DFT results

formula, symmetry, functional, remark, result
ordered MgS0.25Se0.75, Pmm2, PBEsol, doubtful, hole mass (harmonic mean over directions) 0.902 m_e
Ag-In-Sn compound AgInSn, R3m, LDA, -, density of states within about 0.2 eV of the Fermi level 0.479 states/eV per atom; mean Fermi velocity 9.713 10⁵ m/s
lead selenide Pb5Se6, R-3m, vdW-DF2, -, formation energy -0.50 eV/atom
scandium bismuth nitride Sc3BiN2, P63/mmc, PBEsol, -, volume 15.2 Å³/atom